Computed values

The (0001) surface of hcp Ba (space group P63/mmc) (3.6 Å film) was studied in HSE06 (remark: doubtful: it includes the strain energy of another functional's geometry), where its E_surf equals 0.33 J/m^2.
Within r2SCAN, Ta substituting for Ir in IrMoO5 (space group Amm2) (1 in 4) (remark: doubtful: the cell isn't fully relaxed) is found to have a substitutional energy of -7.87 eV.
Within r2SCAN, the (110) La2ZnIn surface (space group P4/mmm, #123) (10.6 Å film) is found to have a mean NN distance of 3.232 Å, a film thickness t from the outermost nuclear positions of 8.334 Å and a smallest interatomic separation of 3.123 Å.
Within HSE06, the (001) surface of Ta5WMo6 (space group Immm) (6.8 Å film) is found to have a WF of 4.74 eV.
the (001) LuPb2 surface (space group I4/mmm, #139) (11.0 Å film) was studied in HSE06 (remark: doubtful: it includes the strain energy of another functional's geometry), where its E_surf equals 0.42 J/m^2.
A neutral Zn-on-Te antisite in ZnSb2Te (space group R3m, #160) (28-atom cell, from the pure elements) was studied in rVV10, where its E_form equals 2.22 eV.
Within r2SCAN, the (101) BiNbO4 surface (space group I41/a, #88) (9.6 Å film) is found to have an E_surf of 0.50 J/m^2.
Ni8In (space group I4/mmm, #139) was studied in LDA, where its DOS within ~0.2 eV of EF equals 1.694 states/eV per atom, its spin polarization near EF equals -62.63 % and its max. atomic spin moment ms equals 0.418 Bohr magnetons.
Within r2SCAN+D3(BJ), La2Rh2Zn (space group C2/c) is found to have a calculated bandgap energy of 0.00 eV.
Within HSEsol, the (010) MgCd3SSe3 surface (space group Cm, #8) (4.2 Å film) is found to have a CBM depth below vacuum of 3.41 eV.
PuAs (space group Fm-3m) was studied in BEEF-vdW, where its total magnetic moment per atom equals 2.50 μ_B/atom. When PuAs (Fm-3m) is measured, the saturation moment per atom is 0.175 μB (NaCl type, extrapolated to 0 K).
In7P6As (space group P1) was studied in HSE06, where its calculated largest energy gap near the Fermi level equals 1.333 eV and its calculated HOMO-LUMO gap equals 1.333 eV.
Within HSE06, Cu4In4Se7S (space group Imm2) is found to have an optical transition energy (median) of 4.929 eV.
The (001) surface of KLiCu2Cl4 (space group I222) (4.0 Å film) was studied in PBEsol, where its CBM depth below vacuum equals 2.57 eV.
Neutral interstitial B in Ti2PtSi2 (space group P4/mbm, #127) (30-atom cell, from the pure elements) was studied in PET-MAD-S 1.6 (machine-learned potential), where its E_form equals 1.01 eV.
Pt incorporated on the Fe sublattice in CaFe6Ge6 (space group P6/mmm, #191) (1 in 18) was studied in PBEsol (remark: doubtful), where its DOS within ~0.4 eV of EF equals 0.741 states/eV per atom, its spin polarization near EF equals -3.71 %, its total spin moment ms of the cell equals 1.065 Bohr magnetons and its max. atomic spin moment ms equals 1.727 Bohr magnetons.
The neutral Cd self-interstitial in Cd4Hg3Te7 (space group Imm2, #44) (28-atom cell) was studied in HSE06, where its calculated HOMO-LUMO gap equals 0.000 eV.
Pt13Ni3 (space group Amm2, #38) was studied in BEEF-vdW, where its DOS within ~0.4 eV of EF equals 1.433 states/eV per atom, its spin polarization near EF equals -26.78 % and its max. atomic spin moment ms equals 0.853 Bohr magnetons.
the (11-20) BaCuBi surface (space group P-6m2, #187) (11.6 Å film) was studied in LDA, where its WF equals 3.49 eV.
Within PBEsol, the (11-20) ScVO3 surface (space group R-3, #148) (7.7 Å film) is found to have a WF of 3.66 eV.
the (010) TaW surface (space group P-1, #2) (10.5 Å film) was studied in r2SCAN, where its calculated bandgap energy equals 0.00 eV.
Within r2SCAN+rVV10, the (110) HfTi3Pd2 surface (space group P4mm, #99) (4.4 Å film) is found to have an E_surf of 2.19 J/m^2.
FeGeOSe (space group Pca21, #29) was studied in HSE06 (remark: not the ground state), where its calculated bandgap energy equals 1.44 eV.
CdHg2Te3 (space group Cc, #9) was studied in HISS, where its calculated bandgap energy equals 0.72 eV.
Ag incorporated on the Au sublattice in Nb6RuAu (space group Pm-3, #200) (1 in 4) was studied in SevenNet-0 (machine-learned potential), where its substitutional energy equals 1.52 eV.
Within HSE12, KNa4I5 (space group Immm) is found to have a calculated bandgap energy of 4.88 eV.
Within r2SCAN, the neutral P self-interstitial in RbGaP (space group C2/m, #12) (36-atom cell, from the pure elements) is found to have an E_form of 1.33 eV.
Within r2SCAN+SOC, a neutral Ga vacancy defect (5-fold site) in La2Pt4ZnGa3 (space group P-4m2, #115) (30-atom cell, from the pure elements) (remark: doubtful: it includes the strain energy of another functional's geometry) is found to have an E_form of 2.11 eV.
CaIrO4 (space group C2/c, #15) was studied in r2SCAN, where its DOS within ~0.4 eV of EF equals 0.435 states/eV per atom, its spin polarization near EF equals 78.47 % and its max. atomic spin moment ms equals 0.480 Bohr magnetons.
In incorporated on the Nb sublattice in FeNbF6 (space group Fm-3m, #225) (1 in 4) was studied in HSE06, where its total spin moment ms of the cell equals 14 Bohr magnetons and its max. atomic spin moment ms equals 3.798 Bohr magnetons.
Within PET-OMAD-S (machine-learned potential), a neutral Ge vacancy defect in NbRu3Ge2 (space group P4/mmm, #123) (24-atom cell, from the pure elements) is found to have an E_form of 1.68 eV.
Within DD-r2SCANH, SrCaNI (space group P-6m2, #187) is found to have a calculated largest energy gap near the Fermi level of 3.762 eV and a calculated HOMO-LUMO gap of 3.762 eV.